DFT results

- zinc blende indium(III) phosphide, carbon substitutional on phosphorus paired with phosphorus on the indium site, charge 0, spin 1/2, about Cs symmetry, nucleus: In with 1 C at 2.32 Å and 3 P at 2.58 to 2.61 Å, 5.98 Å from the atom with the most spin: PBEsol on HSE06 geometries net spin on the atom (in its Voronoi cell) 0.025 electrons
- intact Hf–O bond close to the interface between amorphous HfO2 and the amorphous SiO2 beneath it (model 2), 0.9 Å into the amorphous HfO2 from interface 1, total charge 0, reaction: Hf-O + H2O → Hf-OH + H-O: RPBE (remark: one path at one site in one model; the bonds that change differ from those named; not checked against measurements) reaction energy (final less initial state) 0.27 eV
- (0001) surface of β-Si3N4 terminated by NH2 (6.0 nm⁻²) and NH (6.0 nm⁻²), etch step (*N)2(*NH)Si(CH3) + HCl(g) → (*N)2(*NH)SiCl + CH4(g) (HCl replacing CH3), 1.50 nm² cell: HSE06-D3(BJ)//r2SCAN+rVV10 with a ωB97M-V cluster correction (remark: not checked against measurements) reaction energy (from the separated reactants to the separated products) -1.27 eV, reaction energy (from the separated reactants to the adsorbed products, before desorption) -1.41 eV, desorption energy of the gaseous product 0.14 eV
- originally adsorbate-free (111) facet of bixbyite Y2O3 after an uptake of 6.2 HBr per nm², 1.94 nm² cell: HSE06//r2SCAN+rVV10 (remark: a rebuilt layer, which a real surface needn't reach) shift of the vacuum level from the unmodified surface (against the potential deep in the slab) 1.20 eV
- wet-etch step in which HF in water breaks the Al-P bond of the AlP cluster model AlCl2(H2O)-PH2, 3 further explicit waters, etchant at 1 mol/L, a path on which the metal first binds the new group: LC-ωPBE-D3(BJ)/SMD//B3LYP-D4 (remark: this method missed its lab check; includes the metal's uptake of water; the metal may hold too few waters) Gibbs energy of the reactant complex relative to the separated reactants (25 °C) 0.7 kJ/mol, Gibbs energy of the first transition state relative to the separated reactants (3 H transfers, 25 °C) 0.1 kJ/mol, Gibbs energy of the first intermediate relative to the separated reactants (with the bond whole and no new group other than water on the metal, 25 °C) -77.6 kJ/mol, Gibbs energy of the second transition state relative to the separated reactants (Al-F forms and H transfer, 25 °C) -19.9 kJ/mol, Gibbs energy of the second intermediate relative to the separated reactants (with the bond whole and a new group other than water on the metal, 25 °C) -97.5 kJ/mol, Gibbs energy of the product complex relative to the separated reactants (25 °C) -114.0 kJ/mol
- [Ti(C5H7O2)(H2O)4]2+ (solvent: water), octahedral, doublet, ligand bound by 2 carbonyl O; ligand, in any protonation state: acetylacetonate: B3LYP-D4/C-PCM with no outer waters highest harmonic wavenumber 3817 cm-1
- Si-C bond of SiF3-C2H5 cleaved by water in aqueous solution (a cluster model of an as-made or plasma-treated low-k film), 3 further explicit waters, in pure water, associative path: ωB97M-V/SMD//B3LYP-D4 (remark: this method missed its lab check; the change with temperature is unreliable) Gibbs energy barrier at 80 °C (largest rise from the reactants or any minimum reached first) 157.5 kJ/mol, log10 of the Eyring rate per bond in s⁻¹ (80 °C, in pure water) -10.4, Gibbs energy barrier at 160 °C (largest rise from the reactants or any minimum reached first) 171.0 kJ/mol, log10 of the Eyring rate per bond in s⁻¹ (160 °C, in pure water) -7.7
- HfZrO4 (space group Pc), W on Hf's site next to interstitial O, polar orthorhombic phase, Hf and Zr in alternate (001) planes, charge +1, spin 1/2, about C1 symmetry, nucleus: Hf with 7 O at 2.02 to 2.25 Å, 3.14 Å from the atom with the most spin: DFT-HSE06 (remark: hardly checked against measurements for such a metal; this charge is never the stable one; the isotropic part lacks core polarization) isotropic ¹⁷⁷Hf hyperfine coupling a -3.39 MHz, axial ¹⁷⁷Hf hyperfine coupling b (A∥ = a + 2b) -0.14 MHz
- Pca2₁ HfO2 with 12.5% Ho on cation sites, compensated by vacancies on 3.12% of O sites, stress-free, one quasi-random Hf28Ho4O62 cell: r2SCAN+rVV10 (remark: not checked against measurements) lattice constant a 5.244 Å, lattice constant b 5.056 Å, lattice constant c 5.107 Å
- O-deficient orthorhombic Pca2_1 Hf0.5Zr0.5O2 with uncompensated vacancies on 1.56% of the O sites, (111) film at +2% biaxial strain, one quasi-random Hf16Zr16O63 cell, uniform polarization reversal through the tetragonal structure: DFT (LDA) (remark: not checked against measurements) switching barrier 44.0 meV per formula unit, energy of the reversed state relative to the start, with the dopants left in place -4.0 meV per formula unit, spontaneous polarization (half the charge switched along c) 52.7 μC/cm²
- all-amorphous Al2O3-on-InGaZnO4 stack, added Sn atom (bonded to 6 O at 1.98 to 2.21 Å; 2.7 Å into the amorphous InGaZnO4 from the interface) at Sn on Ga's site with added H (charge +2; 2.0 Å into the amorphous InGaZnO4 from the interface) in a stack: PBEsol ΔSCF on HSE06 geometries (remark: atoms' shifts narrowly missed their lab check; one small model of the interface; includes a wider rearrangement of the stack) core-level Sn 3d5/2 binding energy (from the valence band maximum of amorphous InGaZnO4, calibrated to one measured line) 485.27 eV
- boron nitride (BN) (space group F-43m), manganese substitutional on boron, charge +1, spin 1/2, about D2d symmetry, nucleus: B with 4 N at 1.56 to 1.57 Å, 3.62 Å from the atom with the most spin, mean of 2 alike: DFT-HSE06 quadrupole coupling eQVzz/h of ¹¹B -0.13 MHz, net spin on the atom (in its Voronoi cell) 0.000 electrons
- gallium(III) arsenide (GaAs) (space group F-43m), substitutional Bi on the As site at the As-core 90° Shockley partial, Burgers vector 1/6⟨112⟩, line along ⟨110⟩, glide plane (111), core structure: glide set, with the double-period reconstruction, one defect per 16.0 Å of line: HSE06 on r2SCAN geometries (remark: not checked against measurements) most stable charge state (at the core, Fermi level at mid-gap) 0.00 e, most stable charge state (in the bulk, Fermi level at mid-gap) 0.00 e, transition level above the bulk valence band (0/-3, at the core) 0.96 eV
- the aqueous cleavage of the Si-O bond of Si(OH)3-OSi(OSiH3)3 (a cluster model of SiO2) by H3PO4, 3 further explicit waters, etchant at 1 mol/L, an alternative to the lowest path found, associative path: ωB97M-V/SMD//B3LYP-D4 (remark: this method missed its lab check) Gibbs energy barrier at 25 °C (largest rise from the reactants or any minimum reached first) 75.0 kJ/mol
- scandium at the coincidence-lattice interface between the (110) face of Mo and the (001) face of TiN, one solute atom per 0.84 nm², matched at 12:10 surface cells, rotated by 26.2°, TiN strained by -1.9% and -4.1%: DFT-r2SCAN (remark: this method missed its lab check; an idealized interface, with no sites tried inside the TiN; the fracture surfaces are metastable) Rice-Wang change in the work of separation per solute atom (negative if embrittling) (solute on the TiN fracture surface) 2.70 eV, change in the work of separation per area (solute on the TiN fracture surface) 0.51 J/m²
- Al(CH3)2Cl adsorbed on Al-terminated θ-CuAl2(001) precovered with 1.1 iPr-amd per nm², 1.83 nm² cell, iPr-amd: N,N'-diisopropylacetamidinate: RPBE//rev-vdW-DF2 (remark: the same calculation in rev-vdW-DF2 missed its lab check on clean surfaces) adsorption energy (negative if bound) -0.13 eV